Task: estimate the ωB97M-V without VV10//ωB97X-D3(BJ) result for gaseous Hf(NiPr2)(OMe)3 (name: (diisopropylamido)trimethoxohafnium).
Answer: μ_tot 0.37 D

Task: estimate the r2SCAN+rVV10 result for HfI4 adsorbate on a distorted, bare cubic TaN(100) slab (adsorbed without dissociation, 0.65/nm²) (remark: this method missed its lab check; distant slab atoms move, so it may depend on the cell's size; the thin slab distorts; the surface is metastable, as it has a lower form).
Answer: adsorption energy (negative if bound) -4.54 eV

Q: What does LAK on r2SCAN geometries give for an In atom (bonded to 5 O and 1 H; to 5 O without the defect; 2.05 Å from the defect) at an O vacancy holding one H (charge +1; as H on metal; the missing O was bonded to 2 In and 2 Zn; nearest metals In at 1.8 Å, In at 2.1 Å, Zn at 2.4 Å, Zn at 2.7 Å and Zn at 2.9 Å) in a-In–Ga–Zn–O with cation ratio In:Ga:Zn = 5:1:6 (remark: such values missed their lab check, which had only other elements; a learned potential made the glass; includes a lasting rearrangement of the glass)?
A: The C_Q(¹¹⁵In) is 188 MHz.

Q: What does r2SCAN + T-matrix give for a Mo dopant on a Ga site (MoGa) in alpha-gallia (in the q = +3 charge state) (remark: not checked against measurements; the defect's scattering is probably a little low; a charged defect's resonance can depend on the cell's size; the change in the bonds probably reaches beyond the atoms calculated)?
A: The lowest resonant phonon-scattering frequency, sharp or broad, from the scattering phase shifts is 3.1 THz.

Q: What does rev-vdW-DF2 give for adsorbed CH2CHO on Pt(111)?
A: The q_ads (Bader) is -0.02 e, the ΔWF on adsorption, 1.29 nm² per adsorbate is -0.79 eV and the highest harmonic vibrational frequency of the adsorbate is 2920 1/cm.

Task: estimate the DFT (PBEsol) result for diffusion of the pair of substitutional Cu and a vacancy on Ru sites along the Σ7 (321)[-111] symmetric tilt grain boundary in CsCl-type RuAl (remark: not checked against measurements).
Answer: migration energy barrier in the [-111] direction 2.99 eV, migration energy barrier in the [1-45] direction 2.99 eV, minimum migration barrier over directions, relative to the bulk value 0.64 eV and migration barrier in the easiest direction minus the bulk's, plus the segregation energy -0.83 eV

Q: What does HSE06 on r2SCAN+rVV10 geometries give for ZrO2 in its antipolar Pbca polymorph with 6.25% of the cation sites occupied by Al, 1.56% O vacancies for compensation and a layered dopant arrangement filling adjacent cation planes in turn normal to the polar phase's b direction (variable-cell relaxation to zero stress, Zr30Al2O63 supercell) (remark: not checked against measurements)?
A: The shift of the highest occupied level from its position in the polar Pca2_1 phase, using anion alignment is -0.05 eV and the conduction band minimum relative to that of the polar Pca21 phase (aligned at the anions) is -0.09 eV.

Q: What does RPBE//r2SCAN+rVV10 give for the reaction Hf(OH)2* + 2 Cl* → Hf vacancy + HfCl2(OH)2(g) at a top Hf atom (originally bonded to 4 O and 3 Cl) on Cl-terminated m-HfO2(-111) (9.2 Cl nm⁻²) (1.31 nm² supercell) (remark: not checked against measurements; a state may be metastable; includes the strain of a crowded layer; may include a rearrangement of the surface)?
A: The energy change on desorption of the etch product is 0.07 eV.

Task: estimate the HSE06 hybrid DFT result for a Ca dopant on a Ga site next to the H interstitial (Ca_Ga–H_i) in wurtzite gallium(III) nitride [No. 186] (charge +1, spin 1/2, about C1 symmetry, nucleus: Ga with 4 N at 1.93 to 1.95 Å, 4.69 Å from the atom with the most spin) (remark: the isotropic part lacks core polarization).
Answer: gallium-69 contact hyperfine constant -12.6 MHz and Ga-69 dipolar hyperfine constant A_dip (A∥ = A_iso + 2A_dip) 3.19 MHz

Task: estimate the HISS + transition-state theory with a kT/h prefactor result for a Si dangling bond (backed by two Si and one Ge, a model of the Pb1 centre) near the interface of SiO2 on Si0.5Ge0.5(001) strained to Si (1.0 Å into the Si0.5Ge0.5 from interface 1, total charge -1, reaction: Si-H + H in a bond of the channel → bare Si + H2) (remark: one path at one site in one model; the bonds that change differ from those named; the products have a lower arrangement; the same calculation in HSE06 missed its lab check).
Answer: base-10 logarithm of the reverse rate constant (s⁻¹) including zero-point energy at 125 °C -2.2 and base-10 logarithm of the reverse rate constant (s⁻¹) including zero-point energy at 400 °C 4.2

Q: What does r2SCAN+rVV10//rev-vdW-DF2 give for chlorine-assisted abstraction HCOOH* + Cl* → HCOO* + HCl* on Ru(0001) precovered with 5.9 Cl per nm² (supercell area of 1.02 nm²) (remark: not checked against measurements)?
A: The reaction energy at infinite separation of the adsorbed species is 0.28 eV.

Q: What does ωB97M-V/SMD//B3LYP-D4 give for the oxidation by aqueous ClO⁻ of the Si-Si back bond of SiF-Si at a corner of an H-capped Si10 cluster ((111) model) (microsolvated by 3 additional H2O, c(etchant) = 1 mol/L, oxidation in multiple steps) (remark: this method missed its lab check; the vibrations don't confirm a saddle)?
A: The Gibbs free energy of the first transition state (Si-O bond formation) relative to the separated reactants at 25 °C is 40.9 kJ/mol.

Task: estimate the r2SCAN meta-GGA result for an O atom (bonded to 3 In and 1 Zn; 2.64 Å from the defect) at an O vacancy holding one H (charge +1; as H on metal; the missing O was bonded to 3 In and 1 Zn; nearest metals In at 1.8 Å, In at 2.0 Å, Zn at 2.2 Å, In at 2.4 Å and In at 3.4 Å) in a-InZnO (In:Zn = 5:1) (remark: not checked against measurements; a learned potential made the glass; includes a lasting rearrangement of the glass; without the cell's charged background, about 0.2 eV higher per unit of positive charge; with the core hole its sign may differ).
Answer: initial-state O 1s core-level binding energy shift relative to the O average in the defect-free film 0.21 eV and initial-state contribution to the O 1s binding energy shift, referenced to the same atom with no defect present 0.11 eV

Q: What does TASK give for an N dangling bond (backed by two Si) near the interface of SiO2 on Si3N4 (model 2) (1.6 angstroms inside the Si3N4 (amorphous) from interface 2) (remark: one site in one model; one charge is only metastable; the same calculation in HSE06 missed its lab check)?
A: The trap energy E_T − E_V for the +1/0 transition, with respect to the a-Si3N4 valence band is -1.37 eV.

Q: What does HSE06 hybrid DFT give for interstitial H in zinc-blende GaP [F-43m] (net spin 0 μB at charge +1 and 1 μB at charge 0, in a metastable form at charge +1) (remark: one charge is never the lowest (negative U))?
A: The trap level E_t − E_v (+1/0) is 1.18 eV and the trap depth E_c − E_t (+1/0) is 1.08 eV.

Task: estimate the HSE06 ΔSCF on r2SCAN+rVV10 geometries result for an O atom (in C2H6GaO3; bonded to O and Ga; accepting an H bond from O) of the adsorbed product of the step O-GaMe2* + O3 → O-GaMe(OOOMe)* (earlier: GaMe3 binds at O-H and loses Me as CH4) on hydroxylated α-cristobalite SiO2(101) (single silanols, 4.9 OH/nm²) (surface coverage 0.61 nm⁻²) (remark: its lab check passed, but had no case like this; the product may have lower forms).
Answer: O 1s binding energy (referenced to the vacuum level of the adsorbate-free surface, calibrated to one measured line) 537.87 eV and O 1s BE shift from the substrate signal -0.08 eV

Task: estimate the harmonic transition-state theory on RPBE//rev-vdW-DF2 result for the SiH3N(CH3)2* → N(CH3)2* + SiH3* step on a mixed Co/Si-terminated CoSi(100) slab carrying 3.4 co-adsorbed CH2CHCH2 per nm² (supercell area of 1.17 nm²) (remark: an adsorbed state may be short-lived; it may split as it lands; the layer rearranges into a higher form than its reference, and a lower one may exist; only an estimate, as no saddle converged; may be too fast, as any rise to the separated fragments isn't counted; the reactant is unbound in this method, so this means little).
Answer: log10 of the forward rate coefficient in s⁻¹ at 200 °C -7.7, log10 of the forward rate coefficient in s⁻¹ at 300 °C -4.3 and log10 of the forward rate coefficient in s⁻¹ at 400 °C -1.9

Q: What does DD-PBE0 on HSE06 geometries give for a F dopant on an O site next to a Ti dopant on a Hf site (FO–TiHf) in ordered Hf0.5Zr0.5O2 [No. 7] (polar orthorhombic phase, Hf and Zr in alternate (001) planes, charge -1, spin 1, on the O site with 2 Hf and 1 Zr at a mean 2.11 Å, about C1 symmetry, nucleus: Zr with 7 O at 2.05 to 2.26 Å, 3.89 Å from the atom with the most spin) (remark: not checked against measurements; the sign means little, as η is near 1)?
A: The ⁹¹Zr quadrupole coupling constant C_Q is 15.5 MHz.

Task: estimate the LDA on PBEsol geometries result for randomly placed Zr atoms on Mo sites in molybdenum (Mo) [No. 229] (concentration of 3.0 per 100 host sites).
Answer: density of states at the Fermi level 0.54 states/(eV atom)

Task: estimate the PBEsol on r2SCAN geometries result for an extra Co atom in hydrogenated amorphous silicon carbonitride (SiCN:H) with 21% H (charge +1, mean over cells) (remark: not checked against measurements; the glass is a bond-switching model; the guest binds to a flaw of the glass in some cells; the glass settles at the lowest site, which raises the barrier; a lower path may be missing).
Answer: effective migration barrier over 10 Å, measured from the lowest site 2.65 eV

Q: What does PW6B95-D3(BJ)//ωB97X-D3(BJ) give for the gas-phase abstraction reaction of HfF4 with SiCl3 to give HfF3 and SiCl3F (remark: the same calculation in ωB97M-V missed its lab check on activation energies; the saddle lies below the separated products; part of the path wasn't followed, so the barrier may be higher; strong spin-orbit coupling is left out)?
A: The transition-state enthalpy at 298 K (relative to the separated reactants, doublet path) is 10.7 kJ/mol.

Q: What does HSE06-D3(BJ)//r2SCAN+rVV10 give for the reaction CH3* + H* → CH4(g) (recombinative desorption) at two bonded surface atoms (In-CH3 and N-H) on otherwise clean (11-20)-oriented InN surface (1.40 nm² supercell) (remark: r2SCAN+rVV10 missed its lab check on barriers; a higher saddle may lie on the way; the saddle covers only a later part of the step; the saddle covers only part of the step; the surface rearranged as it relaxed)?
A: The E_a,rev (from adsorbed products) is 0.93 eV.

Q: What does LAK ΔSCF on r2SCAN geometries give for an In atom (neighbours O at 2.10, 2.11, 2.17, 2.43, 2.44 and 2.55 Å; H at 1.96 Å; nearest metal Ga at 3.20 Å; 1.96 Å from the defect) at interstitial H (charge -1; as H on metal; nearest metals In at 2.0 Å, In at 2.0 Å, Ga at 3.0 Å, Ga at 3.2 Å and In at 3.5 Å) in a-InGaO (In:Ga = 2:1) (remark: not checked against measurements; a learned potential made the glass; usually not the lowest form at this charge; includes a lasting rearrangement of the glass; without the cell's charged background, about 0.2 eV higher per unit of positive charge)?
A: The core-electron binding energy shift ΔCEBE of In 3d from the In mean in the defect-free film is -0.15 eV.

Task: estimate the RPBE//rev-vdW-DF2 result for the reaction Hf(cyclo[CCHCHCHCH])(N(CH3)2)3* → Hf(N(CH3)2)3* + cyclo[CCHCHCHCH]* on Si-terminated HfSi(210) (axes b < c < a) (remark: this method puts whole depositions too far uphill; an adsorbate's ring lies on the surface, and has nearly left its metal).
Answer: reaction energy at infinite separation of the adsorbed species -0.57 eV

Task: estimate the ωB97M-V//ωB97X-D3(BJ) result for the gas-phase oxidative addition of CH4 to MoI4 to form MoH(CH3)I4.
Answer: Eckart-barrier tunneling enhancement factor at the highest saddle point of the singlet route at 100 °C 1.1, Eckart-barrier tunneling enhancement factor at the highest saddle point of the singlet route at 200 °C 1, Eckart-barrier tunneling enhancement factor at the highest saddle point of the singlet route at 300 °C 1 and Eckart-barrier tunneling enhancement factor at the highest saddle point of the singlet route at 400 °C 1

Q: What does r2SCAN molecular dynamics give for a recoiling Sb atom in antimony tritelluride (Sb2Te3) (tetradymite structure, site with 6 Te neighbours, 140 atoms, T = 0 K, r2SCAN+rVV10 lattice, knock-on along [-0.07 1 -0.93 -0.04] at 44° to the closest bond direction, path passing 2.0 Å from the Sb atom 3.8 Å ahead, one run, E_PKA = 9.95 eV)?
A: The distance of the primary knock-on atom (PKA) from its initial position at 8.03 fs is 0.32 Å, the distance of the primary knock-on atom (PKA) from its initial position at 10.9 fs is 0.43 Å, the distance of the primary knock-on atom (PKA) from its initial position at 16.73 fs is 0.65 Å, the distance of the primary knock-on atom (PKA) from its initial position at 22.79 fs is 0.88 Å, the distance of the primary knock-on atom (PKA) from its initial position at 36.19 fs is 1.31 Å and the distance of the primary knock-on atom (PKA) from its initial position at 52.06 fs is 1.75 Å.

Task: estimate the LAK on r2SCAN geometries result for an O atom (bonded to 2 In and 1 Ga; 2.45 Å from the defect) at interstitial H (charge -1; as H on metal; nearest metals Ga at 1.6 Å, Zn at 1.8 Å, In at 2.5 Å, Zn at 2.7 Å and Ga at 3.1 Å) in a-In–Ga–Zn–O with cation ratio In:Ga:Zn = 4:1:1 (remark: such values missed their lab check; a learned potential made the glass; usually not the lowest form at this charge; includes a lasting rearrangement of the glass).
Answer: ¹⁷O quadrupolar coupling constant C_Q 4.82 MHz

Q: What does PBEsol + Landauer transport give for Mg solute at the fcc Al Σ3 (111)[1-10] STGB (coherent twin) (Al-site substitution, solute areal density 1.21 nm⁻²) (remark: the same calculation in r2SCAN missed its lab check on pure metals' clean boundaries; the solute hardly binds there; the solute's site lies off the boundary plane; may not be converged)?
A: The solute contribution to the specific grain boundary resistance is 0.008 fΩ m², the ASR (area-specific resistance) is 0.140 fΩ m², the mean electron reflectivity is 17.1 % and the Landauer conductance divided by cross-sectional area is 1.221 ×10¹⁵ S/m².

Q: What does HSE06 on r2SCAN geometries give for an O atom (bonded to 3 In at 2.06 to 2.10 Å) in a-In–Ga–Zn–O with cation ratio In:Ga:Zn = 10:1:1 (pristine, quenched model 7) (remark: such values missed their lab check; a learned potential made the glass)?
A: The ¹⁷O quadrupolar coupling constant C_Q is 4.94 MHz.

Task: estimate the r2SCAN+rVV10 result for Pca21 HfO2 with S replacing 3.12% of the anions (variable-cell relaxation to zero stress, Hf32O62S2 supercell).
Answer: density 10.444 g/cm^3 and effective polar phonon frequency 301 1/cm

Q: What does HSE06 on r2SCAN geometries give for a Ga atom (bonded to 3 O and 1 H; to 4 O without the defect; 1.74 Å from the defect) at an O vacancy holding one H (charge +1; as H on metal; the missing O was bonded to 3 Ga; nearest metals Ga at 1.8 Å, Ga at 1.8 Å, Ga at 3.3 Å, Ga at 3.4 Å and Ga at 3.4 Å) in a-In–Ga–Zn–O with cation ratio In:Ga:Zn = 1:3:2 (remark: such values missed their lab check; a learned potential made the glass)?
A: The nuclear quadrupole coupling constant C_Q of ⁷¹Ga is 25.5 MHz.

Task: estimate the PBEsol on HSE06 geometries result for a Hf dopant on an Al site next to a Zr dopant on an Al site (HfAl–ZrAl) in wurtzite aluminum nitride (charge -1, spin 1/2, about Cs symmetry, nucleus: Al with 4 N at 1.83 to 1.90 Å, 3.22 Å from the atom with the most spin, mean of 2 alike).
Answer: quadrupole coupling constant C_Q(²⁷Al) -3.29 MHz and net unpaired spin inside the atomic Voronoi polyhedron 0.005 electrons